Calculated properties

formula & space group & system & functional & remark & result \\
\hline
monoclinic Y$_{5}$ZrSb$_{6}$ (yttrium zirconium antimonide) & No. 12 & (010)-oriented surface, slab thickness = 12.8 Å & r2SCAN+SOC & - & WF 3.55 eV \\
tetragonal Cd$_{3}$Zn$_{2}$Te$_{5}$ (cadmium zinc telluride) & No. 119 & (100)-oriented surface, slab thickness = 4.5 Å & HISS & - & electron affinity χ 2.98 eV \\
hexagonal CdZn$_{2}$S$_{3}$ (cadmium zinc sulfide) & No. 186 & gold substitutional on zinc (site 2 of 2), 1 out of 16 & HSE06 & doubtful: the run may have ended in a false, metastable or unconverged electronic or spin state & calculated widest band gap in the vicinity of the Fermi level 2.204 eV; total spin magnetic moment of the cell 0.000 μ_B; largest local spin magnetic moment μ$_{spin}$ 0.000 μ_B \\
Y2VO5 & C2/c & N substituting for O (site 2 of 5), 1 in 20 & GGA-PBEsol & - & total spin magnetic moment of the cell 3 μ_B; largest local spin magnetic moment μ$_{spin}$ 0.696 μ_B \\